Simulation summary

Task: estimate the r²SCAN result for a defect pair of Hf-site Sn and Hf-site Ti in monoclinic hafnia (space group P2$_1$/c) (charge 0) (remark: such values missed their lab check, which had only other elements).
Answer: initial-state Hf 4f core-level shift ΔE$_B$ with respect to the perfect crystal for the atom at 3.2 Å from the defect centre -0.02 eV and initial-state Hf 4f core-level shift ΔE$_B$ with respect to the perfect crystal for the atom at 4.4 Å from the defect centre 0.00 eV